MgY2F8 (C2/m) (+1.5% [010] uniaxial strain) was studied in r2SCAN+D3(BJ)-ATM, where its calculated Eg^dir equals 8.190 eV.
Within MN15-L, BeCN2 (I-4m2) is found to have a calculated Eg^dir of 4.410 eV.